Computed values

* O substituting for Se in an isolated 2H-WSe2 monolayer biaxially stretched by 4%: HSE06 (remark: a lower bound, as the guest's own compounds aren't counted; not checked against measurements) ΔE_f, neutral charge state, W-rich, O supplied by O2 gas -1.62 eV, ΔE_f, neutral charge state, Se-rich, O supplied by O2 gas -0.72 eV
* B atom at an interstitial site inside a suspended 2H-WS2 monolayer: r2SCAN+rVV10 (remark: the same atoms are lower as another defect; not checked against measurements) formation enthalpy of the neutral defect relative to α-B 4.25 eV
* Ti adatom on free-standing monolayer 2H-MoS2: HSE06 (remark: not checked against measurements) charge-neutral formation energy, hcp Ti reference 1.77 eV